HfPdIn in P-62m by r2SCAN+SOC => density of states within about 0.2 eV of the Fermi level 0.423 states/eV per atom
LiTl₄F₅ in I4/m, Cl replacing F (2-fold site), 1 in 15 by DFT-PBEsol => lattice constant a 9.408 Å, lattice constant c 4.153 Å, mean distance from the doped site to its 2 nearest neighbours 2.335 Å, change in volume per atom 3.819 %
Co₂ZnGe in P4/mmm, Pd replacing Co, 1 in 16 by DFT-r2SCAN => lattice constant a 2.862 Å, lattice constant c 5.783 Å, mean distance from the doped site to its 14 nearest neighbours 2.694 Å, change in volume per atom 3.172 %
PtAg3 in Pm-3m, Ga substituting for Ag, 1 in 24 by DFT-PBEsol => substitution energy -1.35 eV
Mg3HfPd4 in P4/mmm, (110) surface, 4.6 Å film by DFT-r2SCAN => work function 3.91 eV
cation-ordered rocksalt trilithium niobate by DFT (LDA) (remark: doubtful: it includes the strain energy of another functional's geometry) => formation energy -2.81 eV/atom
Ga6N3P2As in Pm, Zn substituting for Ga (site 4 of 6), 1 in 12 by PET-OMat-S (machine-learned potential) => substitution energy 0.59 eV
LaZn₅Ga₇ in C2 by DFT (LDA) (remark: doubtful) => density of states within about 0.4 eV of the Fermi level 0.351 states/eV per atom
Ca₂ZnN₂ in I4/mmm, Ga replacing Zn, 1 in 5 by MACE-MPA-0 (machine-learned potential) => substitution energy -0.01 eV
In₆ReSe₇ in R3, close pair by r2SCAN+rVV10 => lattice constant a 10.64 Å, lattice constant c 24.82 Å, shortest distance between the two Re atoms 2.280 Å
Ag₂HgSnSTe₃ in Cm, Pb replacing Sn, 1 in 4 by MACE-MPA-0+D3(BJ) (machine-learned potential) => substitution energy 0.61 eV
Ca₃Pd₄Sn₂ in C2/m, (010) facet, 9.0 Å film by DFT-r2SCAN => mean distance to the nearest neighbour 2.757 Å, distance between the film's outermost nuclei 7.022 Å, shortest distance between two atoms 2.604 Å
Ga₃Al₃N₄As₂ in P3m1, neutral missing Ga atom (next to 4 N), 36-atom cell by DFT-r2SCAN => density of states within about 0.4 eV of the Fermi level 0.095 states/eV per atom
K2AgVS4 in Fddd, (010) surface, 16.1 Å film by DFT-HSE06 => calculated band gap 1.75 eV
In2S3 in R-3c, (10-10) surface, 7.6 Å film by DFT-r2SCAN => ionization potential 6.63 eV
SrMnSi in P4/nmm by PBEsol+DMFT => largest lasting moment of a d shell in the paramagnet 2.099 μB, largest instantaneous moment of a d shell 2.701 μB
CaCd₂ in P6₃/mmc, W replacing Ca, 1 in 12 by DFT-r2SCAN => lattice constant a 5.930 Å, lattice constant c 9.552 Å, mean distance from the doped site to its 16 nearest neighbours 3.404 Å, change in volume per atom -2.615 %
Ti₄SnSiN₂ in P-6m2, As replacing N, 1 in 8 by DFT (LDA) (remark: doubtful: it includes the strain energy of another functional's geometry) => substitution energy 5.08 eV
ScAuO3 in Cmmm, neutral Li interstitial, 30-atom cell by DFT-r2SCAN => calculated widest gap near the Fermi level 0.769 eV, calculated gap between filled and empty levels 0.769 eV
Sc₂SbTe in P4/mmm, (110) facet, 8.7 Å film by DFT (LDA) (remark: doubtful: it includes the strain energy of another functional's geometry) => surface energy 0.64 J/m2
FePd₂Au in P4/mmm, (110) facet, 3.9 Å film by HSE12s => calculated band gap 0.00 eV
triplatinum tetroxide (Pt₃O₄) in Pm-3n by DFT-PBEsol => formation energy -0.51 eV/atom [measured: Pt3O4 (phase not stated): formation enthalpy -164 kJ/mol (298 K)]
Cd₄SSe₃ in Amm2, neutral missing Cd atom (next to 4 Se), 32-atom cell by DFT (LDA) (remark: doubtful: the moment doesn't fit the electron count, so bands are partly filled on this k-mesh) => calculated widest gap near the Fermi level 0.414 eV, calculated gap between filled and empty levels 0.000 eV
Pb₂CdSe₃ in P-3m1, (10-10) facet, 14.6 Å film by mBEEF => ionization potential 5.14 eV
RuFeAl₂ in Fm-3m, Si replacing Al, 1 in 16 by MS-B86bl (remark: doubtful: the cells may differ in a second way, such as a distortion that only some of them made, so their differences needn't come from the stated change) => density of states within about 0.4 eV of the Fermi level 0.385 states/eV per atom, spin polarisation near the Fermi level -23.83 %, net spin moment of the cell 7.99 μB, largest spin moment on one atom 1.967 μB
K₂Sc₂TeSeS₂ in Cm by DFT-r2SCAN (remark: doubtful) => electron effective mass 0.75 m_e
TiNb₂Si₂ in P4/mbm, Al replacing Si, 1 in 12 by DFT-HSE06 => density of states within about 0.4 eV of the Fermi level 0.219 states/eV per atom
CaZn₂Bi₂ in P-3m1, (10-11) facet, 7.0 Å film by vdW-DF3-opt1 => electron affinity 4.21 eV
RhAsS in P2₁3, (001) facet, 8.6 Å film by r2SCAN+D3(BJ) => electron affinity 4.86 eV
Zr2PtGa3 in P63/mmc, neutral Pt vacancy, 36-atom cell by DFT-r2SCAN => density of states within about 0.4 eV of the Fermi level 0.742 states/eV per atom
Y₂GeAs in Cmcm, (001) facet, 7.9 Å film by DFT-PBEsol => surface energy 1.33 J/m2
SnSi₉ in I-4, neutral Si interstitial, 30-atom cell by DFT-PBEsol (remark: doubtful) => net spin moment of the cell 0.251 μB, largest spin moment on one atom 0.018 μB